First-principles data

We ran TASK on PbCd$_{3}$S$_{2}$Te$_{2}$ (space group P3m1) and found that its conduction-band effective mass is 0.33 m0. When La2O3 (P-3m1) is measured, the electronic permittivity is 4 (refractive index squared) and the refractive index is 2.03 (at 589 nm, only one index listed). When hexagonal lanthana (space group P-3m1) is calculated with LDA, the min. optical phonon freq. at Γ (imag. as negative) is 108.1 1/cm, the mean electronic dielectric constant ε$_{∞}$ is 4.901, the long-wavelength refractive index n$_{∞}$ averaged over polarisation directions is 2.214 and the birefringence Δn (n$_{e}$ − n$_{o}$) is -0.009.